## MgO4SnZn in Imma
DFT-r2SCAN results
electron density-of-states effective mass: 0.28 m0
effective density of states in the conduction band at 300 K: 3.7e+18 cm^-3
energy distance from the lowest conduction band to the next: 2.97 eV
effective hole mass: 2.3 m0
hole DOS effective mass: 6.3 m0
effective valence band density of states (300 K): 3.9e+20 cm^-3

## La5O12Y3 in I2_12_12_1
DFT-r2SCAN results
electron density-of-states effective mass: 0.66 m0
effective density of states in the conduction band at 300 K: 1.4e+19 cm^-3
energy distance from the lowest conduction band to the next: 0.67 eV
effective hole mass: 2.5 m0
hole DOS effective mass: 2.0 m0
effective valence band density of states (300 K): 7.3e+19 cm^-3

## O6Sc2VZn in P1
r2SCAN+U results
electron density-of-states effective mass: 2.3 m0
effective density of states in the conduction band at 300 K: 8.9e+19 cm^-3
energy separation to the next conduction band of the same spin: 0.32 eV
separation between the spin-up and spin-down conduction band minima: 0.69 eV
effective hole mass: 14 m0
hole DOS effective mass: 11 m0

## K2InPu3O12 in C2
DFT-r2SCAN results
electron density-of-states effective mass: 3.0 m0
effective density of states in the conduction band at 300 K: 1.3e+20 cm^-3
energy separation to the next conduction band of the same spin: 0.00 eV
separation between the spin-up and spin-down conduction band minima: 0.48 eV
effective hole mass: 11 m0
hole DOS effective mass: 7.9 m0